According to DFT (r2SCAN), CeTa3O9 (Ima2, #46) has a largest atomic magnetic moment of 0.91 μ_B, a magnetization of 0.00 T and a FM stabilisation energy against the most favourable competing order of -3.6 meV per magnetic atom.
At the hybrid DFT (HSE06) level, In2NF3 (I-42d) shows a V/N of 13 Å^3/atom.